1. Ta4Si2Te5S3 (space group P1): r2SCAN+rVV10 density 7.67 g/cm³, energy above competing phases 82 meV/atom, cohesive energy 5.23 eV/atom
2. orthorhombic RbLaSiO<sub>4</sub> (space group #62): DFT-r2SCAN density 5.21 g/cm³, energy above competing phases 9 meV/atom, cohesive energy 6.10 eV/atom
3. orthorhombic TiBeSi (space group #62): DFT-r2SCAN density 3.83 g/cm³, energy above competing phases -37 meV/atom, cohesive energy 4.97 eV/atom, states at Fermi level 0.28 per eV per atom
4. orpiment (As<sub>2</sub>S<sub>3</sub>): r2SCAN+rVV10 density 3.46 g/cm³, energy above competing phases -27 meV/atom, cohesive energy 3.24 eV/atom [measured: density 3.49 g/cm³ (orpiment, from X-ray cell); As2S3 (phase not stated): cohesive energy 3.32 eV per atom (heats of formation)]
5. orthorhombic CaAgSCl (space group #62): r2SCAN+rVV10 density 3.79 g/cm³, energy above competing phases 76 meV/atom, cohesive energy 4.07 eV/atom
6. hexagonal MoFeP (space group #189): DFT-r2SCAN density 8.29 g/cm³, energy above competing phases 39 meV/atom, states at Fermi level 0.73 per eV per atom
7. Zr6Pb3C4 (space group R3m): DFT-r2SCAN density 8.68 g/cm³, energy above competing phases 50 meV/atom, cohesive energy 6.40 eV/atom, states at Fermi level 0.34 per eV per atom
8. Mg2SnO4 (space group P4122): r2SCAN+rVV10 density 4.80 g/cm³, energy above competing phases -1 meV/atom, cohesive energy 5.21 eV/atom [measured: Mg2SnO4 (spinel, Fd-3m): density 4.864 g/cm³ (X-ray density)]
9. cubic MgHfPtZn (space group #216): DFT-r2SCAN density 11.40 g/cm³, cohesive energy 4.49 eV/atom, states at Fermi level 0.483 per eV per atom
10. TiVN2 (space group R-3m): DFT-PBEsol density 5.95 g/cm³, energy above competing phases 99 meV/atom, states at Fermi level 0.54 per eV per atom
11. orthorhombic Ga<sub>3</sub>V<sub>5</sub>O<sub>12</sub> (space group #24): r2SCAN+U density 5.07 g/cm³, energy above competing phases 14 meV/atom
12. monoclinic Cu<sub>15</sub>Al<sub>16</sub>Si<sub>4</sub>O<sub>40</sub> (space group #8): r2SCAN+U+rVV10 density 4.44 g/cm³, energy above competing phases 64 meV/atom, states at Fermi level 0.08 per eV per atom
13. trigonal Pb<sub>6</sub>Sc<sub>7</sub>Hf<sub>8</sub>N<sub>12</sub> (space group #164): DFT-r2SCAN density 9.98 g/cm³, energy above competing phases 68 meV/atom, cohesive energy 6.17 eV/atom, states at Fermi level 0.23 per eV per atom
14. monoclinic Ni<sub>16</sub>AlSi<sub>7</sub>O<sub>32</sub> (space group #8): r2SCAN+U density 4.90 g/cm³, energy above competing phases 17 meV/atom
15. tetragonal AgZn<sub>6</sub>Al<sub>17</sub>O<sub>32</sub> (space group #115): DFT-r2SCAN density 4.57 g/cm³, energy above competing phases 47 meV/atom, cohesive energy 5.79 eV/atom
16. trigonal Fe<sub>7</sub>Ni<sub>2</sub> (space group #164): DFT-r2SCAN density 8.08 g/cm³, energy above competing phases 24 meV/atom, cohesive energy 4.70 eV/atom, states at Fermi level 0.58 per eV per atom